[r²SCAN] Zr (P63/mmc), Hf on Zr's site: local magnetic moment on Hf = 0 Bohr magnetons, defect relaxation volume = -1.2 Å3, d_min(Hf-Zr) = 3.17 Å
[r²SCAN] Ti5Si3 (P63/mcm), Hf on Si's site: local magnetic moment on Hf = 0.03 Bohr magnetons, defect relaxation volume = 10.7 Å3, d_min(Hf-Ti) = 2.67 Å, d_min(Hf-Si) = 2.85 Å
[r²SCAN] V₂AlC (#194), vacancy-assisted Hf migration, replacing aluminum, with an aluminum-site vacancy as its partner: local magnetic moment on Hf in the transition state = 0 Bohr magnetons, saddle-point relaxation volume = 5.4 Å3, d_min(Hf-V) at the TS = 2.52 Å, d_min(Hf-Al) at the TS = 2.63 Å